compound & symmetry & system & functional & result \\
\hline
NbMo$_3$As$_6$ & No. 8 & - & r²SCAN+D3(BJ)-ATM & density of states within about 0.4 eV of the Fermi level 0.398 states/eV per atom \\
B8 AlP & - & (11$\bar{2}$0) surface, thickness t = 8.9 Å & DFT-r2SCAN & density of states within about 0.4 eV of the Fermi level 0.183 states/eV per atom \\
TaMoN & P4/nmm & Sb substituting for Mo, 25% Sb & LDA (VWN) & density of states within about 0.4 eV of the Fermi level 0.419 states/eV per atom \\
FeRhNi$_2$ & No. 123 & - & AM05 & density of states within about 0.4 eV of the Fermi level 1.029 states/eV per atom; spin polarisation near the Fermi level -13.91 %; largest spin moment on one atom 2.904 μB \\
Mg$_6$RhAg$_2$ & No. 164 & neutral antisite silver on the magnesium sublattice (next to 4 Ag, 7 Mg and 3 Rh), cell size N$_{atoms}$ = 36 & r²SCAN+D3(BJ) & density of states within about 0.4 eV of the Fermi level 0.348 states/eV per atom \\
W & - & yttrium substitutional, on 1 of 32 sublattice sites & DFT-PBEsol & density of states within about 0.4 eV of the Fermi level 0.443 states/eV per atom \\
TiPt$_3$Te$_8$ & No. 164 & neutral antisite titanium on the platinum sublattice (site 1 of 2), cell size N$_{atoms}$ = 36 & r²SCAN+D3(BJ) & density of states within about 0.4 eV of the Fermi level 0.518 states/eV per atom \\
NiAs-type AuSn & - & rhenium on the tin site, on 1 of 16 sublattice sites & DFT-PBEsol & density of states within about 0.4 eV of the Fermi level 0.423 states/eV per atom; spin polarisation near the Fermi level -3.28 %; largest spin moment on one atom 1.510 μB \\
TiMn$_2$S$_6$ & No. 164 & chlorine on the sulfur site (site 2 of 3), on 1 of 24 sublattice sites & rVV10 & density of states within about 0.4 eV of the Fermi level 0.389 states/eV per atom; spin polarisation near the Fermi level -37.93 %; net spin moment of the cell 23.01 μB; largest spin moment on one atom 2.850 μB \\
Sr3NbTi2O9 & P-3m1 & - & BLYP & density of states within about 0.4 eV of the Fermi level 0.188 states/eV per atom \\
AlB2-type MoB$_2$ & - & - & DFT-HSE06 & density of states within about 0.4 eV of the Fermi level 0.393 states/eV per atom \\
Sn$_7$Ge$_2$Si$_7$ & No. 3 & gallium on the tin site (site 4 of 5), on 1 of 14 sublattice sites & r²SCAN+SOC & density of states within about 0.4 eV of the Fermi level 0.148 states/eV per atom \\
CuFeSb & No. 166 & cobalt on the iron site, on 1 of 8 sublattice sites & DFT-PBEsol & density of states within about 0.4 eV of the Fermi level 0.768 states/eV per atom; spin polarisation near the Fermi level -34.76 %; net spin moment of the cell 11.76 μB; largest spin moment on one atom 1.811 μB \\
AlB$_6$P$_5$As$_2$ & No. 8 & neutral antisite aluminum on the phosphorus sublattice (site 2 of 5), cell size N$_{atoms}$ = 42 & DFT-r2SCAN & density of states within about 0.4 eV of the Fermi level 0.085 states/eV per atom \\
Zr$_2$V$_3$Al & No. 166 & neutral aluminum-site vacancy, cell size N$_{atoms}$ = 24 & DFT-PBEsol & density of states within about 0.4 eV of the Fermi level 1.622 states/eV per atom \\
HfNb11 & C2/m & neutral Nb vacancy (site 3 of 5), 36-atom cell & DFT-HSE06 & density of states within about 0.4 eV of the Fermi level 1.095 states/eV per atom \\